Calculated properties

formula & system & functional & remark & minimum bond distance r_min(Ge–Ge) [angstrom] & max. Ge-Ge bond distance [angstrom] & bond length between surface Ge and adsorbate W [angstrom] \\
\hline
clean (100) surface of germanium with p(2×2) ordering of buckled dimers & surface Ge atom (bonded to 4 Ge, and to W of the adsorbate; 1.9 Å below the adsorbate-free surface's top heavy atom) beside the adsorbed product of the step WF5* → WF4* + F* (earlier: WF6 dissociates at its bond to F), areal coverage of 0.78 per square nanometer & r2SCAN+rVV10 & the product may have lower forms & 2.40 & 2.54 & 2.87 \\